Crystal; Symmetry; Functional; L* value; Colour parameter a*; b*; C*
Y2CoIrAl4; Amm2; r²SCAN; 77; 1; 0.00; 1
YGaI; P-3m1; r2SCAN+rVV10; 71; 2; 10; 11
NiRhCuSb; F-43m; r²SCAN; 68; 1; -2; 3
MgRhSb; F-43m; r²SCAN; 74; -1; -5; 5
Ag2Ga4Al; R-3m; r²SCAN; 92; 1; -1; 1
Ca2Cu7Zn; P-4m2; r²SCAN; 87; 3; 11; 11
BaMg2Ag2; I4/mmm; r²SCAN; 88; -2; 4; 4
Sr2AuGaP; P2_1/m; r2SCAN+rVV10; 65; 0.00; -9; 9
Cu5ZnGa2; I4/mmm; r²SCAN; 84; 0.00; 0.00; 0.00
MnPdGe; P-62m; r²SCAN; 76; 2; 2; 3
Zr2Pd2Bi; P4/mbm; r²SCAN; 80; -3; -1; 3
La2MgIr4P3; P-4m2; r²SCAN; 73; -1; -1; 1